DFT results

crystal & case & method & remark & NQCC C_Q for ¹⁷O [MHz] \\
\hline
low-density amorphous InGaZnO4 (5.53 g/cm³) & O atom (bonded to 2 Ga and 1 Zn at 1.86 to 1.95 Å), quenched sample no. 6, free of defects & HSE06 on r2SCAN geometries & such values missed their lab check; a learned potential made the glass & 4.84 \\
amorphous In2O3 & O atom (bonded to 3 In; 2.91 Å from the defect) at interstitial H (charge +1; as a hydroxyl; nearest metals In at 2.5 Å, In at 2.5 Å, In at 2.7 Å, In at 2.8 Å and In at 2.9 Å) & LAK on r2SCAN geometries & such values missed their lab check; a learned potential made the glass & 3.36 \\
amorphous In-Ga-Zn oxide (In:Ga:Zn = 1:1:2) & O atom (bonded to 2 In and 1 Ga at 1.85 to 2.20 Å), defect-free, quenched sample 4 & LAK on r2SCAN geometries & such values missed their lab check; a learned potential made the glass & 4.77 \\
a-In–Ga–Zn–O with cation ratio In:Ga:Zn = 4:2:3 & O atom (bonded to 1 In and 3 Zn at 1.89 to 2.18 Å), quenched sample no. 3, free of defects & r2SCAN with semicore states & such values missed their lab check; a learned potential made the glass & 2.38 \\